First-principles data

r²SCAN on r²SCAN+rVV10 geometries run on vitreous Hf2Si2O5N2, reaction Si-O + HCl → Si-Cl + H-O of one molecule with one Si-O bond, at one 1.67 Å bond picked as typical, with the attacked Si bonded to 2 O and 2 N, and the leaving O to 2 Si at an angle of 129° to the bond (remark: the same calculation in r2SCAN+rVV10 missed its lab check on reaction energies; a learned potential made the glass; other bonds change too; the search is unsure in glasses with a metal) finished: reaction energy (from the free gas and the empty glass, negative if favourable) = 1.19 eV
r²SCAN+rVV10//rev-vdW-DF2 run on the reaction SiFI3* → SiI3* + F* on Si-terminated HfSi(210) (axes b < c < a) (remark: not checked against measurements; an adsorbate has partly split) finished: reaction energy (each species adsorbed separately) = -0.54 eV